Simulation summary

crystal & space group & system & theory & remark & result \\
\hline
amorphous InGaZnO$_4$ capped with amorphous Al$_2$O$_3$ & - & O atom (bonded to 3 Al at 1.78 to 1.82 Å; 2.9 Å from the defect's centre; 1.5 Å into the amorphous Al2O3 from the interface) at an O vacancy with added N (charge 0; spin moment 1 μB; 0.6 Å into the amorphous InGaZnO4 from the interface) in a stack & HSE06 ΔSCF & atoms' shifts narrowly missed their lab check; one small model of the interface; the mean of any spin-split line & defect-induced shift in the O 1s binding energy of the same atom -0.09 eV \\
In$_2$O$_3$ in the amorphous phase & - & metal atom (of those within 4 Å) whose 1s level changes most at interstitial H (charge +1) & HSE06 on r2SCAN geometries & such values missed their lab check, which had only other elements; a learned potential made the glass; some sites aren't minima in HSE06; some sites include a lasting rearrangement of the glass & mean abs(C_Q) of ¹¹⁵In over 16 sites where the atom is In 216 MHz; ¹¹⁵In quadrupole coupling e²qQ/h (C_Q), smallest magnitude among 16 sites occupied by In 84 MHz; largest ¹¹⁵In NMR quadrupolar coupling magnitude C_Q among 16 sites where the atom in question is indium 299 MHz; 1σ dispersion in the magnitude of C_Q (e²qQ/h) for ¹¹⁵In over 16 indium sites 65 MHz; ¹¹⁵In C_Q magnitude (mean of the 8 sites with 5 O neighbors) 231 MHz; ¹¹⁵In C_Q magnitude (mean of the 7 sites with 6 O neighbors) 195 MHz \\
gas-phase dissociative electron attachment e⁻ + ZnMeEt → ZnEt + CH3⁻ & - & - & ωB97M-V//ωB97X-D3(BJ) & not checked against measurements & thermochemical threshold at 0 K 3.06 eV \\
InGaZnO$_4$ (amorphous, low density, 5.24 g/cm³) & - & In atom (bonded to 5 O at 2.04 to 2.20 Å), undefected host, quenched structure no. 7 & r2SCAN with semicore states & such values missed their lab check, which had only other elements; a learned potential made the glass; the sign means little, as η is near 1 & QCC C_Q for In-115 223 MHz \\
a-HfO$_2$ with a surface OH coverage of 6.7 per nm² & - & PCl3 adsorbed, 1.19 nm² surface unit cell & transition-state theory on ωB97M-V//r2SCAN+rVV10 & not checked against measurements; one patch of a glass that a learned potential made & Arrhenius activation energy of molecular desorption at 250 °C 0.76 eV; log10[k$_{des}$,mol (s⁻¹)] at 150 °C 7.2; log10[k$_{des}$,mol (s⁻¹)] at 250 °C 9.0; log10[k$_{des}$,mol (s⁻¹)] at 350 °C 10.2; log10[k$_{des}$,mol (s⁻¹)] at 450 °C 11.0 \\
gas-phase dissociative ionization e⁻ + IrCp(NH3) → IrCp + NH3⁺ + 2 e⁻ & - & - & PBE0-D3(BJ)//ωB97X-D3(BJ) & not checked against measurements & thermochemical threshold at 0 K 11.62 eV \\
gaseous YH2(NH2) & - & name: amidodihydridoyttrium & ωB97M-V//ωB97X-D3(BJ) & - & E(cation, rearranged minimum) − E(cation, neutral geometry) -2.46 eV; E(anion//anion) − E(anion//neutral) -0.22 eV \\
carborundum & #186 & polytype 4H, shear plane (0001), shear direction [2$\bar{1}$$\bar{1}$0], other σ$_{ij}$ = 0 & r2SCAN & - & Si-C bond length (most elongated bond of this type) under a shear strain of 0% 1.885 Å; Si-C bond length (most elongated bond of this type) under a shear strain of 1.4% 1.890 Å; Si-C bond length (most elongated bond of this type) under a shear strain of 3.5% 1.897 Å; Si-C bond length (most elongated bond of this type) under a shear strain of 7% 1.909 Å; Si-C bond length (most elongated bond of this type) under a shear strain of 10.5% 1.922 Å; Si-C bond length (most elongated bond of this type) under a shear strain of 14% 1.935 Å \\
H adatom defect in free-standing monolayer GaS & - & - & rev-vdW-DF2 & - & most stable charge state for E$_F$ at midgap 1 e \\
amorphous In-Ga-Zn oxide (In:Ga:Zn = 1:1:2) & - & O atom (bonded to 1 In, 1 Ga and 1 Zn at 1.83 to 2.12 Å), defect-free, quenched sample 5 & LAK on r2SCAN geometries & such values missed their lab check; a learned potential made the glass & oxygen-17 quadrupolar coupling C_Q 5.33 MHz \\
a-InGaO (In:Ga = 2:1) & - & Ga atom (bonded to 4 O; 3.73 Å from the defect) at interstitial H (charge +1; as a hydroxyl; nearest metals Ga at 2.4 Å, In at 2.4 Å, Ga at 2.6 Å, Ga at 2.6 Å and In at 2.8 Å) & r2SCAN & such values missed their lab check; a learned potential made the glass; includes a lasting rearrangement of the glass; the sign means little, as η is near 1 & nuclear quadrupole coupling constant C_Q of ⁷¹Ga 12.4 MHz; η (EFG) 0.91 \\
a-SiO$_2$ with a surface OH coverage of 4.1 per nm² & - & reaction CoCp(CO)2 → Co(C5H5)(CO)* + CO (CoCp(CO)2 = dicarbonyl(cyclopentadienyl)cobalt), in-plane cell area 1.45 nm², pressure of the gas 10 Pa & transition-state theory on rev-vdW-DF2//r2SCAN+rVV10 & this method missed its lab check on sticking probabilities; one patch of a glass that a learned potential made; the slab has a lower form; with estimated vibrations & log10(r$_{net}$ / s⁻¹) per site at 150 °C, competing reactions neglected -17.3; log10(r$_{net}$ / s⁻¹) per site at 250 °C, competing reactions neglected -14.0; log10(r$_{net}$ / s⁻¹) per site at 350 °C, competing reactions neglected -11.8; log10(r$_{net}$ / s⁻¹) per site at 450 °C, competing reactions neglected -10.1 \\